First-principles data

Crystal  Symmetry  System  Theory  Remark  Result
(1 1 0) WCuAl₄ surface  Cmme, no. 67  film thickness 9.0 Å  r2SCAN+SOC  -  electronic density of states near the Fermi level (within about 0.2 eV) 0.449 states/eV per atom
HfTi2V2N5  Immm  (001) surface, 22.4 Å film  PBEsol  -  electronic density of states near the Fermi level (within about 0.2 eV) 0.633 states/eV per atom
(10-10) hcp elemental iron surface  -  film thickness 17.0 Å  revPBE  doubtful  electronic density of states near the Fermi level (within about 0.2 eV) 1.583 states/eV per atom
Pd (palladium)  -  slab cut parallel to the (10-10) plane, approximately 14 Å thick  PBE  -  electronic density of states near the Fermi level (within about 0.2 eV) 2.131 states/eV per atom
AgCuIn6  C2/m  -  PBE  -  electronic density of states near the Fermi level (within about 0.2 eV) 0.413 states/eV per atom
(1 0 1) RuCuAl₄ surface  P4/mmm, no. 123  film thickness 13.4 Å  r²SCAN  doubtful  electronic density of states near the Fermi level (within about 0.2 eV) 0.400 states/eV per atom
CaGa2  -  (10-10) film, about 8 Å thick, with Al for the outermost Ga  PBEsol+D3(BJ)  doubtful  electronic density of states near the Fermi level (within about 0.2 eV) 0.697 states/eV per atom
(0 1 0) FeCo₂Pt₃ surface  C2/m, no. 12  film thickness 7.6 Å  WC  -  electronic density of states near the Fermi level (within about 0.2 eV) 1.201 states/eV per atom; spin polarization around the Fermi energy -60.27 %; largest local magnetic moment (spin contribution) 3.284 Bohr magnetons